Calculated properties

Task: estimate the PET-OMat-S (machine-learned potential) result for Sc4CAs2 (I4/mmm) (lattice fixed to that of Sc4CSb2).
Answer: bulk modulus K 42 GPa

Task: estimate the GGA-PBEsol result for LaCoSn (P4/nmm).
Answer: bulk modulus K 67 GPa

Q: What does r²SCAN give for Lu4NO3 (Pm-3m)?
A: The bulk modulus K is 170 GPa.

Q: What does PET-OMat-S (machine-learned potential) give for Nb2Fe3Sn2 (R3m)?
A: The bulk modulus K is 168 GPa.

Q: What does GGA-PBEsol give for L12 uranium trialuminide?
A: The bulk modulus K is 94 GPa.

Task: estimate the HSE result for Co3Ni2Si5 (P4/mmm).
Answer: bulk modulus K 218 GPa

Q: What does rev-vdW-DF2 give for ordered ZrNBr0.5I0.5 (Pmm2)?
A: The bulk modulus K is 39 GPa.

Q: What does MACE-MPA-0 (machine-learned potential) give for MnFe3CoNi3 (Imm2)?
A: The bulk modulus K is 152 GPa.

Task: estimate the SevenNet-l3i5 (machine-learned potential) result for Cd2NiO3 (P-3m1).
Answer: bulk modulus K 161 GPa

Q: What does PET-OMat-S (machine-learned potential) give for FeZn5 (Cmmm)?
A: The bulk modulus K is 96 GPa.

Q: What does PET-OMat-S (machine-learned potential) give for NbRu4Ge3 (I4/mmm)?
A: The bulk modulus K is 209 GPa.

Task: estimate the r²SCAN result for KTlCdSnTe4 (I222).
Answer: bulk modulus K 21 GPa

Q: What does MACE-MPA-0 (machine-learned potential) give for ordered LaCuZn0.5Cd0.5 (P-3m1)?
A: The bulk modulus K is 51 GPa.

Task: estimate the MACE-MPA-0 (machine-learned potential) result for Ta4Au (Fmmm).
Answer: bulk modulus K 199 GPa

Q: What does GGA-PBEsol give for La2AsTe (Cmme)?
A: The bulk modulus K is 66 GPa.

Q: What does MACE-MPA-0 (machine-learned potential) give for Sc2InO (R-3m)?
A: The bulk modulus K is 99 GPa.